Simulation summary

* gas-phase dissociative ionization e⁻ + Al(NMe2) → Al + NMe2⁺ (rearranged) + 2 e⁻: ωB97M-V//ωB97X-D3(BJ) (remark: not checked against measurements) thermochemical threshold energy at 0 K 9.56 eV